Simulation summary

Hf₃S₂Se₃Te in Cm, #8; DFT (LDA); calculated band gap 0.15 eV
NbIn₃Te₂ in I4/mmm, #139, on the lattice of In3SbTe2; DFT-PBEsol; calculated band gap 0.00 eV
HfRhPtZn in I-4m2; hybrid DFT (HSE06); calculated band gap 0.00 eV
In₄RbI₅ in I4/m, #87, +0.75% biaxial strain in the (001) plane; DFT (r2SCAN); calculated band gap 2.06 eV
ZnSb₂Te in R3m, #160; PBEsol+D3 (remark: doubtful: the gap is so narrow that the bands may be crossed or inverted); calculated band gap 0.14 eV
CaB₂O₄ in Cccm, #66; HISS+SOC; calculated band gap 8.37 eV
CaCu4In in F-43m, -1.5% uniaxial strain along [001]; HSE03; calculated band gap 0.00 eV
LuScAu2O6 in P2/m; AM05 (remark: doubtful: the gap is so narrow that the bands may be crossed or inverted); calculated band gap 0.14 eV
SiGe in P3m1, #156; B3LYP; calculated band gap 1.66 eV [experiment: Si0.5Ge0.5 (alloy, amorphous): optical gap 1.43 eV (film, hydrogenated a-Si,Ge:H, about 50 at.% Ge, magnetron sputtered, Tauc plot)]
Sr₆SiGeO₂ in Imm2, #44; hybrid DFT (HSE06); calculated band gap 0.59 eV
Cu₂InPd₃ in P-3m1, #164; hybrid DFT (HSE06); calculated band gap 0.00 eV
AlInMgS₄ in I-4, #82; optB88-vdW; calculated band gap 2.42 eV
AlCuSi₂O₆ in R32, #155; HSEsol; calculated band gap 2.95 eV
PbO in Pnma, #62, at 1 GPa; DD-r2SCANH+SOC; calculated band gap 2.66 eV [experiment: PbO (phase not stated) at ambient pressure: band gap 2.8 eV]
Pd₄CdMgCa₄ in C2/m, #12; r2SCAN+D3(BJ); calculated band gap 0.00 eV
InVAsF₆ in P3, #143; N12-SX; calculated band gap 2.81 eV
BaLaZr2O5 in P4/mmm; hybrid DFT (HSE06); calculated band gap 0.00 eV
TlLuSSe in P-6m2, #187; hybrid DFT (HSE06); calculated band gap 1.54 eV
WMoV₂ in Pmmm, #47; r2SCAN+SOC; calculated band gap 0.00 eV
Tl₂HgCl₂ in I4/mmm, #139; hybrid DFT (HSE06); calculated band gap 2.99 eV
PtRu3 in Pm-3m; hybrid DFT (HSE06); calculated band gap 0.00 eV
Ti₃GeO₈ in C2/m, #12; DFT (LDA); calculated band gap 1.31 eV
MnP-type PdSi in Pnma, #62, -1.2% uniaxial strain along [001]; hybrid DFT (HSE06); calculated band gap 0.00 eV [experiment: unstrained PdSi (B31, Pnma): band gap 0 eV (a metal, no gap)]
PbSnSi in Imm2, #44, on the lattice of SnGeSi; OFR2; calculated band gap 0.00 eV